| formula | symmetry | system | method | Ge Bader charge averaged over 3 atoms located 3.0 Å from the center of the defect [e] | Ge Bader charge averaged over 3 atoms located 3.1 Å from the center of the defect [e] | Ge Bader charge averaged over 5 atoms located 4.1 Å from the center of the defect [e] | Ge Bader charge averaged over 2 atoms located 4.2 Å from the center of the defect [e] | Ge Bader charge averaged over 3 atoms located 5.0 Å from the center of the defect [e] |
|---|---|---|---|---|---|---|---|---|
| diamond-cubic germanium | Fd-3m | phosphorus-gallium pair (P_Ge–Ga_Ge), defect charge 0, lattice constants taken from experiment | DFT (r2SCAN) | 0.16 | -0.09 | 0.00 | 0.00 | 0.00 |